PET-MAD-S 1.6 (machine-learned potential) gives AuBiNb2O6 (Pmm2) (biaxially strained by -4.5% in the (100) plane, cell otherwise fixed) an E_strained − E_unstrained of 36.93 meV per atom and an avg. in-plane stress (+ = tension) of -11.15 GPa.